| compound | symmetry | system | functional | remark | result |
|---|---|---|---|---|---|
| tetragonal InVO4 | I41/a, No. 88 | - | HSE06 | - | computed minimum direct band gap 3.199 eV |
| InSb-I | - | (111) in-plane biaxial strain of +2% | PBE | - | lowest zone-centre optic mode frequency (negative when imaginary) 156.8 cm^-1 |
| Cs2Al2Br3Cl3 | Fmm2 | on the lattice of Cs2Tl2Br3Cl3 | PBEsol | doubtful: a control may not isolate what it is meant to, or may not be quite as described | computed minimum direct band gap 2.296 eV |
| trigonal Ga2InAsSb2 | P3m1, No. 156 | - | PET-OMat-S (machine-learned potential) | - | E_form -0.1 eV atom⁻¹ |
| monoclinic HfPtSe4 | C2/m, No. 12 | (100) in-plane biaxial strain of -1.6% | LDA | - | density of states within about 0.2 eV of the Fermi energy 0.207 states/eV per atom; energy relative to the unstrained structure 4.055 meV per atom; direction-averaged in-plane stress σ_ip (positive for tension) -1.792 GPa |
| monoclinic WMo3Si8 | C2/m, No. 12 | (001) in-plane biaxial strain of -0.8% | PBEsol | - | V/N 13 A^3/atom |
| CdMnTe2 | R3m | - | LDA | not the ground state | max. atomic spin moment m_s 4.772 μB |
| rutile MgF2 | P42/mnm | -2.4% biaxial strain in the (001) plane | PBE+D3 | - | lowest zone-centre optic mode frequency (negative when imaginary) 66.31 cm^-1 |
| SeI2 | P42/mnm | - | MACE-MPA-0+D3(BJ) (machine-learned potential) | - | G_H 4.64 GPa; VRH Young's modulus 12.39 GPa; elastic tensor component C11 16.71 GPa; elastic tensor component C12 13.07 GPa; elastic tensor component C13 3.23 GPa; elastic tensor component C33 44.47 GPa |
| tetragonal ScYAl2O6 | P4/mmm, No. 123 | - | PBEsol | - | computed electronic band gap 1.8 eV |
| triclinic Y2Ga2AlInN6 | P1, No. 1 | P1 ordered phase, 43% dissimilar pairs | PBE | - | V/N 14 A^3/atom |
| Zr2VSe6 | - | 2D form | LDA | doubtful | density of states within about 0.2 eV of the Fermi energy 0.490 states/eV per atom |